Computed values

Formula, Symmetry, Case, Theory, Result
hexagonal CrVP, "P-62m, no. 189", fixed TiCrP cell, PBEsol+DMFT, largest lasting moment of a d shell in the paramagnet 0.307 μB; largest instantaneous moment of a d shell 1.974 μB; mass enhancement of the quasiparticles 1.357
MnGaAl3, Imma, +0.75% biaxial strain in the (001) plane, PBEsol+DMFT, largest lasting moment of a d shell in the paramagnet 0.584 μB; largest instantaneous moment of a d shell 1.987 μB; mass enhancement of the quasiparticles 1.508
tetragonal CuNiCo5, "I4mm, no. 107", -, PBEsol+DMFT, largest lasting moment of a d shell in the paramagnet 1.070 μB; largest instantaneous moment of a d shell 1.661 μB; mass enhancement of the quasiparticles 2.366
gamma''-Ni3Nb, "I4/mmm, no. 139", -, PBEsol+DMFT, largest lasting moment of a d shell in the paramagnet 0.056 μB; largest instantaneous moment of a d shell 1.744 μB; mass enhancement of the quasiparticles 1.261
orthorhombic RuCa2O4, "Cmce, no. 64", at 8 GPa, PBEsol+DMFT, largest lasting moment of a d shell in the paramagnet 1.101 μB; largest instantaneous moment of a d shell 1.804 μB; mass enhancement of the quasiparticles 2.701
C54 TiSi2, Fddd, +2.25% shear strain between [100] and [001], PBEsol+DMFT, largest lasting moment of a d shell in the paramagnet 0.091 μB; largest instantaneous moment of a d shell 1.638 μB; mass enhancement of the quasiparticles 1.095
trigonal Mo3NbSe7Te, "P3m1, no. 156", (0001) in-plane biaxial strain of +1%, PBEsol+DMFT, largest lasting moment of a d shell in the paramagnet 0.241 μB; largest instantaneous moment of a d shell 1.773 μB; mass enhancement of the quasiparticles 1.155
tetragonal Al2PtRh2IrMn2, "P-4m2, no. 115", "P-4m2 ordered phase, 33% dissimilar pairs", PBEsol+DMFT, largest lasting moment of a d shell in the paramagnet 3.899 μB; largest instantaneous moment of a d shell 4.011 μB
tetragonal AlCo6Ni, "P4/mmm, no. 123", -, PBEsol+DMFT, largest lasting moment of a d shell in the paramagnet 0.721 μB; largest instantaneous moment of a d shell 1.595 μB; mass enhancement of the quasiparticles 2.030
orthorhombic Al6Fe5, "Immm, no. 71", (010) in-plane biaxial strain of -1%, PBEsol+DMFT, largest lasting moment of a d shell in the paramagnet 1.652 μB; largest instantaneous moment of a d shell 2.146 μB
tetragonal AlMnSi, "P4/nmm, no. 129", -, PBEsol+DMFT, largest lasting moment of a d shell in the paramagnet 1.444 μB; largest instantaneous moment of a d shell 2.274 μB
orthorhombic AlRuCo3Ti3, "C2221, no. 20", -, PBEsol+DMFT, largest lasting moment of a d shell in the paramagnet 0.407 μB; largest instantaneous moment of a d shell 1.588 μB; mass enhancement of the quasiparticles 1.573